DFT results

Calculations on tetragonal Sc-Hf-Ru compound ScHf₄Ru₅ (P4/mmm, tetragonal) with DFT-r2SCAN yield an electronic density of states at the Fermi level N(E_F) of 0.23 per eV per atom. Calculations on rhombohedral sodium ruthenium oxide (NaRuO₃) (R3̄, rhombohedral) with DFT-r2SCAN yield a mean atoms-in-molecules (AIM) charge on Na of 0.89 e, a mean atoms-in-molecules (AIM) charge on Ru of 2.11 e and a mean atoms-in-molecules (AIM) charge on O of -1.00 e. With DFT-r2SCAN, we obtain for monoclinic Pd-Au-In compound Pd₄AuIn (C2/m, monoclinic) an elastic stiffness constant C44 of 67.5 GPa, an elastic stiffness constant C55 of 42.5 GPa, an elastic stiffness constant C66 of 64.3 GPa, an elastic stiffness constant C15 of 19.6 GPa, an elastic stiffness constant C25 of -1.3 GPa and an elastic stiffness constant C35 of -9.7 GPa. With r²SCAN+rVV10, we obtain for triclinic yttrium mercury telluride (YHgTe₂) (P1̄, triclinic) a mean atoms-in-molecules (AIM) charge on Y of 1.86 e, a mean atoms-in-molecules (AIM) charge on Hg of 0.17 e and a mean atoms-in-molecules (AIM) charge on Te of -1.01 e. With DFT-r2SCAN, we obtain for the 99Ru Mössbauer spectrum of Sc4MgRu2Ga (R-3m) a Ru isomer shift relative to Ru metal of 0.05 mm/s, an electric quadrupole interaction parameter eQV_zz for ruthenium of -0.11 mm/s, an electric field gradient (EFG) V_zz at ruthenium nuclei of -1.41 ×10²¹ V/m² and an asymmetry parameter of the electric field gradient at Ru of 0.00. Calculations on cubic manganese sulfide (Mn₅S₈) (F4̄3m, cubic) with DFT-r2SCAN yield a saturation magnetization of 0.43 T and a spin polarization ratio at the Fermi level of 100 %. Calculations on triclinic CsPuBr₂Cl₆ (P1̄, triclinic) with r²SCAN+U yield a saturation magnetization of 0.098 T. Calculations on C4H16B2N2 (P-1) with r²SCAN+rVV10 shifted to the HSE06 gap yield a static refractive index n(0) of 1.57, an electronic contribution to the dielectric constant of 2.45, a real part of the complex refractive index at 589 nm of 1.58, a long-wavelength refractive-index anisotropy of 0.010, a birefringence (λ = 589 nm) of 0.010 and a constringence of 67.